DFT results

We ran r2SCAN on LiAg2BiSe4 (space group I-4) and found that its average volume per atom is 27 A^3/atom.